Compound & Space group & Case & Method & Remark & Result \\
\hline
Ag1 C1 N1 Te1 & Pnnm, orthorhombic & - & GGA-PBEsol & - & hole effective mass (harmonic mean over directions) 0.414 m_0 \\
Cl1 Rh1 Te1 & C2/m, monoclinic & 2D form, 1 layer & r2SCAN+rVV10 & - & hole effective mass (harmonic mean over directions) 4.872 m_0 \\
ordered Ag$_2$Mo$_{0.5}$W$_{0.5}$O$_4$ & F$\bar{4}$3m, cubic & - & GGA-PBEsol & - & hole effective mass (harmonic mean over directions) 2.173 m_0 \\
ordered Zr$_{0.5}$Ti$_{0.5}$S$_2$ & P2/m, monoclinic & - & r2SCAN+D3(BJ) & - & hole effective mass (harmonic mean over directions) 0.645 m_0 \\
Cd1 O6 Te1 Ti1 & P312, trigonal & - & GGA-PBEsol & doubtful & hole effective mass (harmonic mean over directions) 1.946 m_0 \\
BaAl2Se4 & Cccm & - & r2SCAN+D3(BJ) & - & hole effective mass (harmonic mean over directions) 0.733 m_0 \\
Zr4Se2TeS5 & Cm & - & r2SCAN+D3(BJ) & - & hole effective mass (harmonic mean over directions) 0.391 m_0; G$_H$ 22.46 GPa; Young's modulus E in the Hill approximation 54.78 GPa; excess enthalpy over a mechanical mixture of Pm Zr$_2$SeTe$_3$ and Pm Zr$_2$SeS$_3$ 9.641 meV/atom; Poisson's ratio ν$_H$ in the Hill approximation 0.219 \\
Ca1 P4 & P2$_1$/c, monoclinic & - & vdW-DF3-opt2 & - & hole effective mass (harmonic mean over directions) 0.546 m_0 \\
ordered AgAl$_{0.5}$Ga$_{0.5}$S$_2$ & C2/m, monoclinic & - & GGA-PBEsol & doubtful & hole effective mass (harmonic mean over directions) 0.580 m_0 \\
Ag1 N2 Ta1 & I$\bar{4}$2d, tetragonal & - & r²SCAN & - & hole effective mass (harmonic mean over directions) 0.882 m_0 \\
As1 Cd4 I1 Se2 & I$\bar{4}$2m, tetragonal & - & r²SCAN & doubtful & hole effective mass (harmonic mean over directions) 0.236 m_0 \\
BeZnSnGeP4 & I-4 & - & GGA-PBEsol & - & hole effective mass (harmonic mean over directions) 0.207 m_0; G$_H$ 49.83 GPa; Young's modulus E in the Hill approximation 124.0 GPa; elastic stiffness constant C$_{11}$ 125.6 GPa; elastic stiffness constant C$_{12}$ 57.14 GPa; elastic stiffness constant C$_{13}$ 57.46 GPa \\
Cd2SnSe3S & P1 & - & r²SCAN & - & hole effective mass (harmonic mean over directions) 0.358 m_0; excess enthalpy over a mechanical mixture of I$\bar{4}$ Cd$_2$SnSe$_4$ and I$\bar{4}$ Cd$_2$SnS$_4$ 1.978 meV/atom \\
ordered FeAsSb$_{0.25}$P$_{0.75}$ & Cm, monoclinic & - & MS0 & doubtful & hole effective mass (harmonic mean over directions) 0.559 m_0 \\
Be1 Cd3 Se3 Te1 & R3m, rhombohedral & - & r2SCAN-L & - & hole effective mass (harmonic mean over directions) 0.359 m_0; excess enthalpy over a mechanical mixture of P$\bar{4}$3m BeCd$_3$Se$_4$ and P$\bar{4}$3m BeCd$_3$Te$_4$ 12.26 meV/atom \\
Hf4ZrSe10 & C2/m & - & TM & - & hole effective mass (harmonic mean over directions) 0.264 m_0 \\